According to PBEsol+D3(BJ), Cl4 Cs2 Hg1 (space group P21) (-1.6% isotropic strain within the (010) plane) (remark: doubtful: it relaxed to a cell whose proportions differ from the given one's by over 8%) has a CBM effective mass of 0.49 m0.

At the LDA level, WMoTe4 (space group P-6m2) shows a CBM effective mass of 0.41 m0.

According to PBEsol, InAlO3 (space group R3m) (-1% biaxial strain in the (11-20) plane) has a CBM effective mass of 0.26 m0.

According to LAK, La3 O6 Y1 (space group P3m1) (uniaxial strain ∥ [1-100]: -3%) (remark: doubtful) has a CBM effective mass of 1.33 m0.

At the PBE level, Hf1 O4 Ti1 (space group P-421m) (ε = +1% along [100], all other strain components zero) (remark: doubtful) shows a CBM effective mass of 3.22 m0.

According to PBEsol, MgZnW2O8 (space group P2) (-1% biaxial strain in the (001) plane) has a CBM effective mass of 1.78 m0.

At the WC level, monoclinic ZrO2 (-2.25% isotropic strain within the (010) plane) shows a CBM effective mass of 1.20 m0.

At the PBEsol level, Al1 In1 N3 Y1 (space group P3m1) shows a CBM effective mass of 0.43 m0.

According to RPBE, Pb4Ge2Se4TeS (space group Amm2) (on the lattice of Pb4Sn2Se4TeS) has a CBM effective mass of 1.10 m0.

According to PBE+D3(BJ), O3 Sb2 (space group P-3m1) has a CBM effective mass of 0.22 m0.

At the r2SCAN level, Ge1 O2 (space group Cc) shows a CBM effective mass of 0.49 m0.

At the PBE+D3(BJ) level, Ga1 S1 (space group R3m) (uniaxial strain ∥ [0001]: +1.2%) shows a CBM effective mass of 0.45 m0.

At the PBE+D3(BJ) level, Cd1 Mg1 S4 Zn2 (space group Cm) shows a CBM effective mass of 0.18 m0.

At the r2SCAN level, Sc5Al3N8 (space group C2/m) (remark: doubtful) shows a CBM effective mass of 0.35 m0.

At the PBEsol level, Hf3ZrO8 (space group P-4m2) (-0.8% biaxial strain in the (100) plane) shows a CBM effective mass of 0.87 m0.

According to PBE+D3(BJ), Bi2 Ca1 O6 Sn1 (space group R-3) (+1.5% isotropic strain within the (0001) plane) has a CBM effective mass of 0.57 m0.

According to r2SCAN, I1 Na1 (space group Fm-3m) (ε = -4.5% along [111], all other strain components zero) has a CBM effective mass of 0.28 m0.

At the PBE level, SrPbZr2O6 (space group Pmm2) (-3.6% uniaxial strain along [010], other dimensions held) (remark: doubtful) shows a CBM effective mass of 1.31 m0.

At the GLLB-SC level, As1 Ga6 P5 (space group P-4m2) (ε = +1% along [100], all other strain components zero) shows a CBM effective mass of 0.32 m0.

According to revPBE+SOC, Mg2 S3 Se1 Zn2 (space group P3m1) ((10-10) biaxial strain, ε∥ = +2.4%, ε⊥ = 0) has a CBM effective mass of 0.20 m0.

According to PBEsol, Cl4 Cs1 In1 (space group P42/nmc) ((001) biaxial strain, ε∥ = -2.25%, ε⊥ = 0) has a CBM effective mass of 0.56 m0.

At the PBEsol level, O6 Pb2 Sn1 Zr1 (space group P4/mmm) (fixed Pb2TiSnO6 cell) (remark: doubtful) shows a CBM effective mass of 0.26 m0.

At the PBEsol level, Nb2 O5 (space group Pbam) shows a CBM effective mass of 0.73 m0. When Nb2 O5 (phase not stated) is measured, the electron mass is 3 m_e (density-of-states).

At the SCAN level, CsPbCl2Br perovskite (space group P4/mmm) shows a CBM effective mass of 0.21 m0.

According to PBEsol, La1 Na1 Te2 (space group R-3m) has a CBM effective mass of 0.46 m0.

According to PBEsol, Cu3 Na1 O2 (space group R-3m) (remark: doubtful) has a CBM effective mass of 3.11 m0.

According to PBE, LaSb2FeO6 (space group R3) (remark: doubtful) has a CBM effective mass of 6.77 m0.

At the rev-vdW-DF2 level, InGaSe2 (space group P3m1) (remark: doubtful: the gap is so narrow that the bands may be inverted) shows a CBM effective mass of 0.06 m0.

At the LDA level, Ca2 O6 Ti1 Zr1 (space group Pmm2) (remark: doubtful) shows a CBM effective mass of 0.99 m0.

At the PBE+D3(BJ) level, Ga3 In1 S1 Se3 (space group P3m1) (pressure: 1 GPa) shows a CBM effective mass of 0.11 m0.

According to PBEsol, Ca2 Hf1 O6 Sn1 (space group Fm-3m) (fixed Sr2HfSnO6 cell) has a CBM effective mass of 0.35 m0.

At the WC level, O6 Sc1 Sn2 Ta1 (space group Fm-3m) shows a CBM effective mass of 0.24 m0.